{"compound": "Sn2W2S4TeSe3", "space_group": "P3m1, no. 156", "method": "rVV10", "atomic volume [Å^3/atom]": 23.0}
{"compound": "CoNi2Ge6", "space_group": "Immm, no. 71", "method": "DFT (PBE)", "atomic volume [Å^3/atom]": 15.6}
{"compound": "TaVC", "space_group": "P3m1, no. 156", "method": "MACE-MPA-0 (machine-learned potential)", "atomic volume [Å^3/atom]": 12.6}
{"compound": "MgZn2CdO4", "space_group": "Pm", "method": "MACE-MPA-0 (machine-learned potential)", "atomic volume [Å^3/atom]": 14.1}